Computed values

| Formula | Functional | Remark | Formation energy of the W vacancy [eV] | Formation energy of the W self-interstitial [eV] |
|---|---|---|---|---|
| W self-diffusion along the Σ17 (530)[001] symmetric tilt grain boundary in bcc W | GGA-PBEsol | the same calculation in r2SCAN missed its lab check | 1.53 | 1.80 |